| compound | system | theory | remark | ²⁷Al Fermi contact coupling A$_{iso}$ [MHz] | axial part b of the aluminum-27 hyperfine interaction (A∥ = A$_{iso}$ + 2b) [MHz] |
|---|---|---|---|---|---|
| wurtzite AlN | H in an interstitial position complexed with Al-site Hf, charge -1, spin 1/2, about C1 symmetry, nucleus: Al with 4 N at 1.88 to 1.90 Å, 3.2 Å from the atom with the most spin | DD-PBE0 on HSE06 geometries | the isotropic part lacks core polarization | 26.8 | 1.16 |